ScInN2 (space group R-3m) by PET-OMat-S+D3(BJ) (machine-learned potential) → enthalpy of formation -1.0 eV/atom
anatase-type ZrO₂ by DFT (PBE) → enthalpy of formation -3.4 eV/atom; vs observed: ZrO2 (baddeleyite, P21/c): formation enthalpy -1100.6 kJ/mol (298 K)